* β-GaSe (P63/mmc), +1% biaxial strain in the (0001) plane: PBE+D3(BJ) strain energy per atom 1.561 meV per atom, average in-plane stress (σxx + σyy)/2 (tensile > 0) 1.092 GPa
* wurtzite gallium arsenide, uniaxial strain ε = +1.2% along [0001]: MS2 strain energy per atom 1.495 meV per atom, uniaxial stress (+ tensile, − compressive) 1.752 GPa
* SiO2 (P6222), -2% biaxial strain in the (0001) plane: PET-OMat-S (machine-learned potential) strain energy per atom 5.058 meV per atom, average in-plane stress (σxx + σyy)/2 (tensile > 0) -2.875 GPa
* LaO₉Y₅ (#8), (001) plane strained biaxially by +1.6%: PET-OMAD-S (machine-learned potential) strain energy per atom 5.405 meV per atom, average in-plane stress (σxx + σyy)/2 (tensile > 0) 3.742 GPa